| Compound | Case | Functional | Remark | Thermodynamic charge-state transition energy (+1/0) from the top of the silicon valence band [eV] |
|---|---|---|---|---|
| extra hydrogen atom in an interstitial position near the (001) Si/SiO₂ boundary (atomistic model 2) | 5.3 Å into the amorphous SiO2 from interface 1, bonded to 1 O at charge +1, bonded to 1 Si at charge -1 | TASK | one site in one model; a metastable level in HSE06; the same calculation in HSE06 missed its lab check | 0.93 |